Calculated properties

According to r²SCAN, a lead substitutional on magnesium (Pb_Mg) (next to 9 In and 3 Mg) in Mg4In3 in No. 176 (1/16 substitution) has an average DOS within approximately ±0.4 eV of the Fermi level of 0.413 states/eV per atom.
At the r2SCAN+D3(BJ) level, a neutral Mo vacancy (site 1 of 4) in Nb3Mo13 in Pm-3m (32-atom cell) (remark: doubtful) shows an average DOS within approximately ±0.4 eV of the Fermi level of 0.637 states/eV per atom.
According to GGA-PBEsol, a neutral Ga vacancy in Ca5MgGa2 in Fmmm (32-atom cell) has an average DOS within approximately ±0.4 eV of the Fermi level of 0.901 states/eV per atom.
At the LDA level, a neutral rhodium-site vacancy (V_Rh) in IrRh in No. 166 (32-atom supercell) shows an average DOS within approximately ±0.4 eV of the Fermi level of 1.197 states/eV per atom.
At the LDA level, N substituting for C (next to 1 Si) in SnSi4C3Ge2 in P3m1 (1 in 9) shows an average DOS within approximately ±0.4 eV of the Fermi level of 0.205 states/eV per atom.
At the SCAN level, a neutral titanium-on-hafnium antisite (Ti_Hf) in Hf2TiSi2 in No. 127 (30-atom supercell) shows an average DOS within approximately ±0.4 eV of the Fermi level of 0.761 states/eV per atom.
At the r²SCAN level, a neutral Cu vacancy in HfPd5Cu2 in C2/m (32-atom cell) shows an average DOS within approximately ±0.4 eV of the Fermi level of 0.256 states/eV per atom.
According to r²SCAN, La2AuGa7 in No. 115 has an average DOS within approximately ±0.4 eV of the Fermi level of 0.272 states/eV per atom.